First-principles data

* NbRuIrCo (space group No. 47), +1.6% biaxial strain in the (001) plane: r²SCAN d$_{max}$ from Nb to its first coordination shell 2.714 Å, out-of-plane strain ε$_⊥$ for the (001) orientation -1.450 %
* niobium pentoxide (space group No. 12), +1% uniaxial strain along [001]: r²SCAN d$_{max}$ from Nb to its first coordination shell 2.137 Å
* Nb$_6$Cr (space group No. 12), +0.5% uniaxial strain along [100]: r²SCAN d$_{max}$ from Nb to its first coordination shell 3.388 Å, avg. transverse strain ε$_T$ -0.234 %
* niobium (space group No. 70), +0.75% biaxial strain in the (010) plane: GGA-PBEsol d$_{max}$ from Nb to its first coordination shell 2.981 Å, out-of-plane strain ε$_⊥$ for the (010) orientation -0.942 %
* Ta$_3$Nb$_3$As$_3$Sb$_2$P (space group No. 5), at 4 GPa: r²SCAN d$_{max}$ from Nb to its first coordination shell 2.723 Å, (V − V$_0$)/V$_0$ -2.296 %
* NbPd$_2$ (space group No. 71), -2% biaxial strain in the (100) plane: r²SCAN d$_{max}$ from Nb to its first coordination shell 2.897 Å, out-of-plane strain ε$_⊥$ for the (100) orientation 2.456 %
* ordered ZrTa$_{0.5}$Nb$_{0.5}$Ge (space group No. 71), +3% biaxial strain in the (001) plane: r²SCAN d$_{max}$ from Nb to its first coordination shell 2.818 Å, out-of-plane strain ε$_⊥$ for the (001) orientation -1.597 %
* Nb3V2Cr (space group Cmmm), +3.6% biaxial strain in the (001) plane: r²SCAN d$_{max}$ from Nb to its first coordination shell 3.350 Å, out-of-plane strain ε$_⊥$ for the (001) orientation -3.650 %
* Nb$_2$Pd (space group No. 69): r²SCAN d$_{max}$ from Nb to its first coordination shell 3.130 Å
* NbGa (space group No. 63), -0.5% biaxial strain in the (010) plane: r²SCAN d$_{max}$ from Nb to its first coordination shell 3.171 Å, out-of-plane strain ε$_⊥$ for the (010) orientation 0.340 %
* Ta$_4$ZrNbW$_2$Co$_4$ (space group No. 38), +1.5% biaxial strain in the (001) plane: r²SCAN d$_{max}$ from Nb to its first coordination shell 3.243 Å, out-of-plane strain ε$_⊥$ for the (001) orientation -1.639 %
* CrB-type niobium monoboride, +1.5% biaxial strain in the (010) plane: r²SCAN d$_{max}$ from Nb to its first coordination shell 2.568 Å, out-of-plane strain ε$_⊥$ for the (010) orientation -0.656 %